DFT results

crystal, case, functional, result
first transition state in the aqueous oxidation of the Si-H bond of SiH2(SiH3)-H (a cluster model of silicon) by H2O2 with NH3, "3 further explicit waters, etchant at 1 mol/L, its parts already together, multistep oxidation; at this point: Si-O forms", B3LYP-D4/C-PCM, Si-H bond distance (bond to the leaving group) 1.492 angstrom; imag. freq. (abs. value) 60 cm⁻¹; interatomic distance r(Si-O) for the developing bond 2.159 angstrom; angle between the forming bond and the leaving-group bond 77 deg
the gas-phase protolysis SiH(N(CH3)2)3 + HCl → SiCl(N(CH3)2)3 + H2, -, ωB97X-D3(BJ), "Si–H bond distance (reacting bond, first reactant) 1.49 angstrom; first-reactant Mayer bond order for the Si–H bond that undergoes reaction 0.97; Si Hirshfeld charge (first reactant) 0.41 e; r(H-Cl) for the reacting bond of reactant 2 1.28 angstrom; H–Cl Mayer bond order in the second reactant (reacting bond) 0.99"
the transition state of the gas-phase protolysis SiH2I2 + CH3C(O)OH → SiHI2OC(CH3)(O) + H2, singlet path, ωB97X-D3(BJ), distance between the Si and H atoms of the bond being broken 1.66 angstrom; Mayer bond order of the breaking Si–H bond 0.48; distance between the H and O atoms of the bond being broken 1.22 angstrom; Mayer bond order of the breaking H–O bond 0.43; Si···O separation in the nascent bond 1.77 angstrom; Mayer bond order of the developing silicon–oxygen bond 0.89
transition state of the gas-phase oxidative addition Ru(cod)(CO)2 + SiH2Cl2 → RuH(SiHCl2)(cod)(CO)2, "singlet path; cod: 1,5-cyclooctadiene", ωB97X-D3(BJ), distance between the Si and H atoms of the bond being broken 1.47 angstrom; Mayer bond order of the breaking Si–H bond 0.92; Ru···Si separation in the nascent bond 3.55 angstrom; Mayer bond order of the developing ruthenium–silicon bond 0.07; Ru···H separation in the nascent bond 3.20 angstrom; Mayer bond order of the developing ruthenium–hydrogen bond 0.00